First-principles data

Task: estimate the DFT (r2SCAN) result for a neutral Te vacancy (4-fold site) in SrScCuTe3 (space group P21/m) (24-atom cell).
Answer: avg. 1NN radial relaxation around the defect (+ outward, − inward) -0.375 Å and maximum atomic displacement in the host lattice 1.243 Å

Task: estimate the r²SCAN+D3(BJ) result for a Vac_{Ta}^{0} center in TaSn2S3Se3 (space group #156) (cell size N_atoms = 36).
Answer: avg. 1NN radial relaxation around the defect (+ outward, − inward) 0.037 Å and maximum atomic displacement in the host lattice 0.137 Å

Q: What does DFT (PBEsol) give for a Vac_{Au}^{0} center (next to 2 Au, 6 Ni and 4 Sn) in Ni3Au2CuSn2 (space group #6) (cell size N_atoms = 32)?
A: The avg. 1NN radial relaxation around the defect (+ outward, − inward) is -0.077 Å and the maximum atomic displacement in the host lattice is 0.307 Å.

Q: What does DFT (r2SCAN) give for a neutral Ni-on-Pd antisite in PdNiIn2 (space group Fm-3m) (32-atom cell)?
A: The avg. 1NN radial relaxation around the defect (+ outward, − inward) is -0.053 Å and the maximum atomic displacement in the host lattice is 0.053 Å.

Q: What does DFT (r2SCAN) give for a neutral Pt-on-Zn antisite in RhPt2Zn (space group I4/mmm) (32-atom cell)?
A: The avg. 1NN radial relaxation around the defect (+ outward, − inward) is 0.019 Å and the maximum atomic displacement in the host lattice is 0.032 Å.

Task: estimate the DFT (r2SCAN) result for a neutral Sb-on-Te antisite (site 2 of 2) in La8SbP3Te4 (space group R-3m) (32-atom cell).
Answer: avg. 1NN radial relaxation around the defect (+ outward, − inward) -0.057 Å and maximum atomic displacement in the host lattice 0.060 Å

Q: What does DFT (r2SCAN) give for a Vac_{N}^{0} center (site 2 of 2) in NaAgN2O4 (space group #43) (cell size N_atoms = 32)?
A: The avg. 1NN radial relaxation around the defect (+ outward, − inward) is -0.590 Å and the maximum atomic displacement in the host lattice is 0.824 Å.

Q: What does DFT (r2SCAN) give for a Vac_{Al}^{0} center (site 2 of 2) in InAl3N4 (space group #38) (cell size N_atoms = 32)?
A: The avg. 1NN radial relaxation around the defect (+ outward, − inward) is 0.332 Å and the maximum atomic displacement in the host lattice is 0.348 Å.

Task: estimate the DFT (r2SCAN) result for a Vac_{Ga}^{0} center (site 2 of 2) in Ga2AlSb3 (space group #186) (cell size N_atoms = 36).
Answer: avg. 1NN radial relaxation around the defect (+ outward, − inward) -0.273 Å and maximum atomic displacement in the host lattice 0.287 Å

Task: estimate the DFT (r2SCAN) result for a Sn_{Pd}^{0} center in YPd2Sn (space group #194) (cell size N_atoms = 32).
Answer: avg. 1NN radial relaxation around the defect (+ outward, − inward) 0.071 Å and maximum atomic displacement in the host lattice 0.223 Å

Task: estimate the hybrid DFT (HSE06) result for a Vac_{Ti}^{0} center in Lu2Ti2O7 (space group #12) (cell size N_atoms = 33).
Answer: avg. 1NN radial relaxation around the defect (+ outward, − inward) 0.189 Å and maximum atomic displacement in the host lattice 0.406 Å

Q: What does DFT (r2SCAN) give for a Vac_{Rh}^{0} center in RhNiZn2 (space group #225) (cell size N_atoms = 32)?
A: The avg. 1NN radial relaxation around the defect (+ outward, − inward) is -0.102 Å and the maximum atomic displacement in the host lattice is 0.102 Å.

Q: What does DFT (r2SCAN) give for a Va_{Cl}^{0} center in CsCrVCl6 (space group #149) (cell size N_atoms = 27)?
A: The avg. 1NN radial relaxation around the defect (+ outward, − inward) is 0.191 Å and the maximum atomic displacement in the host lattice is 0.409 Å.

Task: estimate the DFT (PBEsol) result for a Co_{Sc}^{0} center (12-fold site) in Sc2Co12P7 (space group #174) (cell size N_atoms = 42) (remark: doubtful).
Answer: avg. 1NN radial relaxation around the defect (+ outward, − inward) -0.047 Å and maximum atomic displacement in the host lattice 0.116 Å

Task: estimate the DFT (r2SCAN) result for a P_{Sb}^{0} center (next to 4 Ga) in InGa7P6Sb2 (space group #6) (cell size N_atoms = 32).
Answer: avg. 1NN radial relaxation around the defect (+ outward, − inward) -0.181 Å and maximum atomic displacement in the host lattice 0.195 Å

Q: What does DFT (r2SCAN) give for a Vac_{O}^{0} center (site 1 of 3) in Mg4Zn3O7 (space group #146) (cell size N_atoms = 28)?
A: The avg. 1NN radial relaxation around the defect (+ outward, − inward) is -0.045 Å and the maximum atomic displacement in the host lattice is 0.347 Å.

Q: What does DFT (r2SCAN) give for a Vac_{Bi}^{0} center in Na3Sr2CaSb2Bi (space group #38) (cell size N_atoms = 36)?
A: The avg. 1NN radial relaxation around the defect (+ outward, − inward) is -0.049 Å and the maximum atomic displacement in the host lattice is 0.289 Å.

Task: estimate the DFT (r2SCAN) result for a Vac_{Cl}^{0} center (next to 1 Mn) in NaTl2MnCl6 (space group #87) (cell size N_atoms = 30).
Answer: avg. 1NN radial relaxation around the defect (+ outward, − inward) 0.039 Å and maximum atomic displacement in the host lattice 0.580 Å

Task: estimate the DFT (r2SCAN) result for a Ga_{In}^{0} center (site 2 of 4) in In4Ga2P5As (space group #6) (cell size N_atoms = 24).
Answer: avg. 1NN radial relaxation around the defect (+ outward, − inward) -0.135 Å and maximum atomic displacement in the host lattice 0.143 Å

Task: estimate the DFT (r2SCAN) result for a Vac_{In}^{0} center (next to 1 S and 3 Te) in In2Ga2STe5 (space group #8) (cell size N_atoms = 30).
Answer: avg. 1NN radial relaxation around the defect (+ outward, − inward) -0.085 Å and maximum atomic displacement in the host lattice 1.062 Å

Q: What does DFT (PBEsol) give for a Vac_{Al}^{0} center in Co2NiCuAl4 (space group #123) (cell size N_atoms = 32)?
A: The avg. 1NN radial relaxation around the defect (+ outward, − inward) is -0.030 Å and the maximum atomic displacement in the host lattice is 0.180 Å.

Task: estimate the DFT (r2SCAN) result for a Sn_{In}^{0} center in Zr2InSn (space group #123) (cell size N_atoms = 32).
Answer: avg. 1NN radial relaxation around the defect (+ outward, − inward) 0.007 Å and maximum atomic displacement in the host lattice 0.039 Å

Task: estimate the DFT (r2SCAN) result for an Al_{As}^{0} center (next to 1 Al and 3 Ga) in Ga2Al2N3As (space group #1) (cell size N_atoms = 32).
Answer: avg. 1NN radial relaxation around the defect (+ outward, − inward) 0.015 Å and maximum atomic displacement in the host lattice 0.188 Å

Q: What does hybrid DFT (HSE06) give for a Vac_{Al}^{0} center (site 1 of 2) in In4GaAl2P7 (space group #44) (cell size N_atoms = 28)?
A: The avg. 1NN radial relaxation around the defect (+ outward, − inward) is -0.329 Å and the maximum atomic displacement in the host lattice is 1.281 Å.

Q: What does DFT (r2SCAN) give for a Vac_{Cu}^{0} center in Sr3Cu2Fe2As4 (space group #164) (cell size N_atoms = 33)?
A: The avg. 1NN radial relaxation around the defect (+ outward, − inward) is 0.041 Å and the maximum atomic displacement in the host lattice is 0.115 Å.

Q: What does hybrid DFT (HSE06) give for a Vac_{Cl}^{0} center in CsAgSnCl6 (space group #149) (cell size N_atoms = 27)?
A: The avg. 1NN radial relaxation around the defect (+ outward, − inward) is 0.483 Å and the maximum atomic displacement in the host lattice is 1.187 Å.

Q: What does DFT (PBEsol) give for a Vac_{Al}^{0} center (14-fold site) in CaFe4Al8 (space group #12) (cell size N_atoms = 26)?
A: The avg. 1NN radial relaxation around the defect (+ outward, − inward) is -0.009 Å and the maximum atomic displacement in the host lattice is 0.224 Å.

Task: estimate the DFT (r2SCAN) result for an As_{Ga}^{0} center (next to 4 Sb) in Ga2Al5As2Sb5 (space group #160) (cell size N_atoms = 42).
Answer: avg. 1NN radial relaxation around the defect (+ outward, − inward) 0.128 Å and maximum atomic displacement in the host lattice 0.225 Å

Task: estimate the DFT (r2SCAN) result for a neutral Y vacancy in YRuIn5 (space group P4/mmm) (28-atom cell).
Answer: avg. 1NN radial relaxation around the defect (+ outward, − inward) -0.083 Å and maximum atomic displacement in the host lattice 0.095 Å

Q: What does hybrid DFT (HSE06) give for a Vac_{S}^{0} center (3-fold site) in Sr2SiS4 (space group #40) (cell size N_atoms = 28)?
A: The avg. 1NN radial relaxation around the defect (+ outward, − inward) is -0.211 Å and the maximum atomic displacement in the host lattice is 0.375 Å.

Task: estimate the hybrid DFT (HSE06) result for an In_{Ta}^{0} center in BaInTaO5 (space group #15) (cell size N_atoms = 32).
Answer: avg. 1NN radial relaxation around the defect (+ outward, − inward) 0.147 Å and maximum atomic displacement in the host lattice 0.401 Å

Q: What does DFT (r2SCAN) give for a Vac_{Ga}^{0} center in Y2ScGaN (space group #123) (cell size N_atoms = 30)?
A: The avg. 1NN radial relaxation around the defect (+ outward, − inward) is 0.050 Å and the maximum atomic displacement in the host lattice is 0.543 Å.